Relaxed structures from a DFT study of a single Ag adatom at a B step (with a triangular microfacet) of Zr(0001)

They can include metastable forms and reference structures, such as a clean host or a free molecule. Learned potentials proposed many of the starting structures, and made any amorphous part.

A clean slab (Zr108, net moment 0.3 μB), relaxed in r2SCAN+rVV10 with the first 54 atoms held:
108
Lattice="9.7011 0 0 0 22.9855 0 0 0 26.6" pbc="T T F"
Zr 1.617 0.62 2
Zr 4.851 0.62 2
Zr 8.084 0.62 2
Zr 1.617 13.933 2.417
Zr 4.851 13.933 2.417
Zr 8.084 13.933 2.417
Zr 0 3.35 2.626
Zr 3.234 3.35 2.626
Zr 6.467 3.35 2.626
Zr 0 16.662 3.043
Zr 3.234 16.662 3.043
Zr 6.467 16.662 3.043
Zr 1.617 6.08 3.252
Zr 4.851 6.08 3.252
Zr 8.084 6.08 3.252
Zr 1.617 19.392 3.67
Zr 4.851 19.392 3.67
Zr 8.084 19.392 3.67
Zr 0 8.809 3.878
Zr 3.234 8.809 3.878
Zr 6.467 8.809 3.878
Zr 0 22.122 4.296
Zr 3.234 22.122 4.296
Zr 6.467 22.122 4.296
Zr 1.617 11.539 4.504
Zr 4.851 11.539 4.504
Zr 8.084 11.539 4.504
Zr 1.617 1.866 4.922
Zr 4.851 1.866 4.922
Zr 8.084 1.866 4.922
Zr 0 14.268 5.13
Zr 3.234 14.268 5.13
Zr 6.467 14.268 5.13
Zr 0 4.595 5.548
Zr 3.234 4.595 5.548
Zr 6.467 4.595 5.548
Zr 1.617 16.998 5.756
Zr 4.851 16.998 5.756
Zr 8.084 16.998 5.756
Zr 1.617 7.325 6.174
Zr 4.851 7.325 6.174
Zr 8.084 7.325 6.174
Zr 0 19.727 6.383
Zr 3.234 19.727 6.383
Zr 6.467 19.727 6.383
Zr 0 10.055 6.8
Zr 3.234 10.055 6.8
Zr 6.467 10.055 6.8
Zr 1.617 22.457 7.009
Zr 4.851 22.457 7.009
Zr 8.084 22.457 7.009
Zr 1.617 12.784 7.426
Zr 4.851 12.784 7.426
Zr 8.084 12.784 7.426
Zr 0 2.237 7.632
Zr 3.234 2.237 7.632
Zr 6.467 2.237 7.632
Zr 0 15.503 8.009
Zr 3.234 15.503 8.009
Zr 6.467 15.503 8.009
Zr 1.617 4.892 8.382
Zr 4.851 4.892 8.382
Zr 8.084 4.892 8.382
Zr 1.617 18.219 8.771
Zr 4.851 18.219 8.771
Zr 8.084 18.219 8.771
Zr 0 7.635 9.018
Zr 3.234 7.635 9.018
Zr 6.467 7.635 9.018
Zr 0 20.904 9.423
Zr 3.234 20.904 9.423
Zr 6.467 20.904 9.423
Zr 1.617 10.383 9.618
Zr 4.851 10.383 9.618
Zr 8.084 10.383 9.618
Zr 1.617 0.714 9.915
Zr 4.851 0.714 9.915
Zr 8.084 0.714 9.915
Zr 0 13.079 10.136
Zr 3.234 13.079 10.136
Zr 6.467 13.079 10.136
Zr 0 3.388 10.566
Zr 3.234 3.388 10.566
Zr 6.467 3.388 10.566
Zr 1.617 15.804 10.686
Zr 4.851 15.804 10.686
Zr 8.084 15.804 10.686
Zr 1.617 6.187 11.194
Zr 4.851 6.187 11.194
Zr 8.084 6.187 11.194
Zr 0 18.476 11.426
Zr 3.234 18.476 11.426
Zr 6.467 18.476 11.426
Zr 0 8.99 11.794
Zr 3.234 8.99 11.794
Zr 6.467 8.99 11.794
Zr 1.617 21.329 12.003
Zr 4.851 21.329 12.003
Zr 8.084 21.329 12.003
Zr 1.617 11.847 12.399
Zr 4.851 11.847 12.399
Zr 8.084 11.847 12.399
Zr 0 0.905 12.467
Zr 3.234 0.905 12.467
Zr 6.467 0.905 12.467
Zr 0 14.54 12.881
Zr 3.234 14.54 12.881
Zr 6.467 14.54 12.881

A clean slab (Zr108), relaxed in PBEsol with the first 54 atoms held:
108
Lattice="9.5547 0 0 0 22.6386 0 0 0 26.1986" pbc="T T F"
Zr 1.593 0.611 1.97
Zr 4.777 0.611 1.97
Zr 7.962 0.611 1.97
Zr 1.593 13.723 2.381
Zr 4.777 13.723 2.381
Zr 7.962 13.723 2.381
Zr 0 3.299 2.586
Zr 3.185 3.299 2.586
Zr 6.37 3.299 2.586
Zr 0 16.411 2.998
Zr 3.185 16.411 2.998
Zr 6.37 16.411 2.998
Zr 1.593 5.988 3.203
Zr 4.777 5.988 3.203
Zr 7.962 5.988 3.203
Zr 1.593 19.099 3.614
Zr 4.777 19.099 3.614
Zr 7.962 19.099 3.614
Zr 0 8.676 3.82
Zr 3.185 8.676 3.82
Zr 6.37 8.676 3.82
Zr 0 21.788 4.231
Zr 3.185 21.788 4.231
Zr 6.37 21.788 4.231
Zr 1.593 11.365 4.436
Zr 4.777 11.365 4.436
Zr 7.962 11.365 4.436
Zr 1.593 1.837 4.847
Zr 4.777 1.837 4.847
Zr 7.962 1.837 4.847
Zr 0 14.053 5.053
Zr 3.185 14.053 5.053
Zr 6.37 14.053 5.053
Zr 0 4.526 5.464
Zr 3.185 4.526 5.464
Zr 6.37 4.526 5.464
Zr 1.593 16.741 5.67
Zr 4.777 16.741 5.67
Zr 7.962 16.741 5.67
Zr 1.593 7.214 6.081
Zr 4.777 7.214 6.081
Zr 7.962 7.214 6.081
Zr 0 19.43 6.286
Zr 3.185 19.43 6.286
Zr 6.37 19.43 6.286
Zr 0 9.903 6.697
Zr 3.185 9.903 6.697
Zr 6.37 9.903 6.697
Zr 1.593 22.118 6.903
Zr 4.777 22.118 6.903
Zr 7.962 22.118 6.903
Zr 1.593 12.591 7.314
Zr 4.777 12.591 7.314
Zr 7.962 12.591 7.314
Zr 0 2.194 7.536
Zr 3.185 2.194 7.536
Zr 6.37 2.194 7.536
Zr 0 15.266 7.915
Zr 3.185 15.266 7.915
Zr 6.37 15.266 7.915
Zr 1.593 4.793 8.268
Zr 4.777 4.793 8.268
Zr 7.962 4.793 8.268
Zr 1.593 17.942 8.666
Zr 4.777 17.942 8.666
Zr 7.962 17.942 8.666
Zr 0 7.477 8.869
Zr 3.185 7.477 8.869
Zr 6.37 7.477 8.869
Zr 0 20.588 9.279
Zr 3.185 20.588 9.279
Zr 6.37 20.588 9.279
Zr 1.593 10.163 9.466
Zr 4.777 10.163 9.466
Zr 7.962 10.163 9.466
Zr 1.593 0.694 9.812
Zr 4.777 0.694 9.812
Zr 7.962 0.694 9.812
Zr 0 12.811 10
Zr 3.185 12.811 10
Zr 6.37 12.811 10
Zr 0 3.325 10.465
Zr 3.185 3.325 10.465
Zr 6.37 3.325 10.465
Zr 1.593 15.516 10.581
Zr 4.777 15.516 10.581
Zr 7.962 15.516 10.581
Zr 1.593 6.098 11.054
Zr 4.777 6.098 11.054
Zr 7.962 6.098 11.054
Zr 0 18.16 11.296
Zr 3.185 18.16 11.296
Zr 6.37 18.16 11.296
Zr 0 8.824 11.632
Zr 3.185 8.824 11.632
Zr 6.37 8.824 11.632
Zr 1.593 20.932 11.837
Zr 4.777 20.932 11.837
Zr 7.962 20.932 11.837
Zr 1.593 11.633 12.244
Zr 4.777 11.633 12.244
Zr 7.962 11.633 12.244
Zr 0 0.832 12.323
Zr 3.185 0.832 12.323
Zr 6.37 0.832 12.323
Zr 0 14.266 12.729
Zr 3.185 14.266 12.729
Zr 6.37 14.266 12.729

A clean slab (Zr108, net moment 7.1 μB), relaxed in RPBE with the first 54 atoms held:
108
Lattice="9.7797 0 0 0 23.1717 0 0 0 26.8155" pbc="T T F"
Zr 1.63 0.625 2.016
Zr 4.89 0.625 2.016
Zr 8.15 0.625 2.016
Zr 1.63 14.046 2.437
Zr 4.89 14.046 2.437
Zr 8.15 14.046 2.437
Zr 0 3.377 2.647
Zr 3.26 3.377 2.647
Zr 6.52 3.377 2.647
Zr 0 16.797 3.068
Zr 3.26 16.797 3.068
Zr 6.52 16.797 3.068
Zr 1.63 6.129 3.279
Zr 4.89 6.129 3.279
Zr 8.15 6.129 3.279
Zr 1.63 19.549 3.699
Zr 4.89 19.549 3.699
Zr 8.15 19.549 3.699
Zr 0 8.88 3.91
Zr 3.26 8.88 3.91
Zr 6.52 8.88 3.91
Zr 0 22.301 4.33
Zr 3.26 22.301 4.33
Zr 6.52 22.301 4.33
Zr 1.63 11.632 4.541
Zr 4.89 11.632 4.541
Zr 8.15 11.632 4.541
Zr 1.63 1.881 4.962
Zr 4.89 1.881 4.962
Zr 8.15 1.881 4.962
Zr 0 14.384 5.172
Zr 3.26 14.384 5.172
Zr 6.52 14.384 5.172
Zr 0 4.633 5.593
Zr 3.26 4.633 5.593
Zr 6.52 4.633 5.593
Zr 1.63 17.136 5.803
Zr 4.89 17.136 5.803
Zr 8.15 17.136 5.803
Zr 1.63 7.384 6.224
Zr 4.89 7.384 6.224
Zr 8.15 7.384 6.224
Zr 0 19.887 6.434
Zr 3.26 19.887 6.434
Zr 6.52 19.887 6.434
Zr 0 10.136 6.855
Zr 3.26 10.136 6.855
Zr 6.52 10.136 6.855
Zr 1.63 22.639 7.065
Zr 4.89 22.639 7.065
Zr 8.15 22.639 7.065
Zr 1.63 12.888 7.486
Zr 4.89 12.888 7.486
Zr 8.15 12.888 7.486
Zr 0 2.247 7.704
Zr 3.26 2.247 7.704
Zr 6.52 2.247 7.704
Zr 0 15.625 8.096
Zr 3.26 15.625 8.096
Zr 6.52 15.625 8.096
Zr 1.63 4.923 8.451
Zr 4.89 4.923 8.451
Zr 8.15 4.923 8.451
Zr 1.63 18.36 8.861
Zr 4.89 18.36 8.861
Zr 8.15 18.36 8.861
Zr 0 7.676 9.078
Zr 3.26 7.676 9.078
Zr 6.52 7.676 9.078
Zr 0 21.069 9.492
Zr 3.26 21.069 9.492
Zr 6.52 21.069 9.492
Zr 1.63 10.443 9.703
Zr 4.89 10.443 9.703
Zr 8.15 10.443 9.703
Zr 1.63 0.717 10.038
Zr 4.89 0.717 10.038
Zr 8.15 0.717 10.038
Zr 0 13.158 10.232
Zr 3.26 13.158 10.232
Zr 6.52 13.158 10.232
Zr 0 3.41 10.661
Zr 3.26 3.41 10.661
Zr 6.52 3.41 10.661
Zr 1.63 15.914 10.825
Zr 4.89 15.914 10.825
Zr 8.15 15.914 10.825
Zr 1.63 6.237 11.278
Zr 4.89 6.237 11.278
Zr 8.15 6.237 11.278
Zr 0 18.635 11.519
Zr 3.26 18.635 11.519
Zr 6.52 18.635 11.519
Zr 0 9.02 11.874
Zr 3.26 9.02 11.874
Zr 6.52 9.02 11.874
Zr 1.63 21.492 12.09
Zr 4.89 21.492 12.09
Zr 8.15 21.492 12.09
Zr 1.63 11.916 12.501
Zr 4.89 11.916 12.501
Zr 8.15 11.916 12.501
Zr 0 0.904 12.594
Zr 3.26 0.904 12.594
Zr 6.52 0.904 12.594
Zr 0 14.582 13.009
Zr 3.26 14.582 13.009
Zr 6.52 14.582 13.009

A clean slab (Zr108, net moment 5.7 μB), relaxed in RPBE with the first 54 atoms held:
108
Lattice="9.7797 0 0 0 23.1717 0 0 0 26.8155" pbc="T T F"
Zr 1.63 0.625 2.016
Zr 4.89 0.625 2.016
Zr 8.15 0.625 2.016
Zr 1.63 14.046 2.437
Zr 4.89 14.046 2.437
Zr 8.15 14.046 2.437
Zr 0 3.377 2.647
Zr 3.26 3.377 2.647
Zr 6.52 3.377 2.647
Zr 0 16.797 3.068
Zr 3.26 16.797 3.068
Zr 6.52 16.797 3.068
Zr 1.63 6.129 3.279
Zr 4.89 6.129 3.279
Zr 8.15 6.129 3.279
Zr 1.63 19.549 3.699
Zr 4.89 19.549 3.699
Zr 8.15 19.549 3.699
Zr 0 8.88 3.91
Zr 3.26 8.88 3.91
Zr 6.52 8.88 3.91
Zr 0 22.301 4.33
Zr 3.26 22.301 4.33
Zr 6.52 22.301 4.33
Zr 1.63 11.632 4.541
Zr 4.89 11.632 4.541
Zr 8.15 11.632 4.541
Zr 1.63 1.881 4.962
Zr 4.89 1.881 4.962
Zr 8.15 1.881 4.962
Zr 0 14.384 5.172
Zr 3.26 14.384 5.172
Zr 6.52 14.384 5.172
Zr 0 4.633 5.593
Zr 3.26 4.633 5.593
Zr 6.52 4.633 5.593
Zr 1.63 17.136 5.803
Zr 4.89 17.136 5.803
Zr 8.15 17.136 5.803
Zr 1.63 7.384 6.224
Zr 4.89 7.384 6.224
Zr 8.15 7.384 6.224
Zr 0 19.887 6.434
Zr 3.26 19.887 6.434
Zr 6.52 19.887 6.434
Zr 0 10.136 6.855
Zr 3.26 10.136 6.855
Zr 6.52 10.136 6.855
Zr 1.63 22.639 7.065
Zr 4.89 22.639 7.065
Zr 8.15 22.639 7.065
Zr 1.63 12.888 7.486
Zr 4.89 12.888 7.486
Zr 8.15 12.888 7.486
Zr 0 2.247 7.704
Zr 3.26 2.247 7.704
Zr 6.52 2.247 7.704
Zr 0 15.625 8.096
Zr 3.26 15.625 8.096
Zr 6.52 15.625 8.096
Zr 1.63 4.923 8.451
Zr 4.89 4.923 8.451
Zr 8.15 4.923 8.451
Zr 1.63 18.36 8.861
Zr 4.89 18.36 8.861
Zr 8.15 18.36 8.861
Zr 0 7.676 9.078
Zr 3.26 7.676 9.078
Zr 6.52 7.676 9.078
Zr 0 21.069 9.492
Zr 3.26 21.069 9.492
Zr 6.52 21.069 9.492
Zr 1.63 10.443 9.703
Zr 4.89 10.443 9.703
Zr 8.15 10.443 9.703
Zr 1.63 0.717 10.038
Zr 4.89 0.717 10.038
Zr 8.15 0.717 10.038
Zr 0 13.158 10.232
Zr 3.26 13.158 10.232
Zr 6.52 13.158 10.232
Zr 0 3.41 10.661
Zr 3.26 3.41 10.661
Zr 6.52 3.41 10.661
Zr 1.63 15.914 10.825
Zr 4.89 15.914 10.825
Zr 8.15 15.914 10.825
Zr 1.63 6.237 11.278
Zr 4.89 6.237 11.278
Zr 8.15 6.237 11.278
Zr 0 18.635 11.519
Zr 3.26 18.635 11.519
Zr 6.52 18.635 11.519
Zr 0 9.02 11.874
Zr 3.26 9.02 11.874
Zr 6.52 9.02 11.874
Zr 1.63 21.492 12.09
Zr 4.89 21.492 12.09
Zr 8.15 21.492 12.09
Zr 1.63 11.916 12.501
Zr 4.89 11.916 12.501
Zr 8.15 11.916 12.501
Zr 0 0.904 12.594
Zr 3.26 0.904 12.594
Zr 6.52 0.904 12.594
Zr 0 14.582 13.009
Zr 3.26 14.582 13.009
Zr 6.52 14.582 13.009
